Within DFT (r2SCAN), La5Pd5Pt2 (No. 12) is found to have an interband ε2 (3 eV) of 14 and an interband ε2 (5 eV) of 8.0.
CoGe2Mg (No. 63) was studied in DFT (r2SCAN), where its quadrupole coupling size (Co) equals 5.87 MHz, its highest NQR line (Co) equals 1.26 MHz, its field gradient Vzz (Ge) equals 10.5 ×10²¹ V/m², its field gradient's asymmetry (Ge) equals 0.20, its quadrupole coupling size (Ge) equals 49.5 MHz and its highest NQR line (Ge) equals 8.23 MHz.
GeTa2 (No. 62) was studied in DFT (r2SCAN), where its nearest neighbours (Ta–Ge) equals 2.58 Å.
La3Pt5Si (Imma) was studied in DFT (r2SCAN), where its colour CIELAB (L*) equals 76, its colour CIELAB (a*) equals 0.00, its colour CIELAB (b*) equals 2 and its colour CIELAB (C*) equals 2.